Calculations on CuAu-I GaAlAs2 with HSE06 yield a HSE06 minimum direct VB1–VB2 splitting near the VBM of 0.02 eV.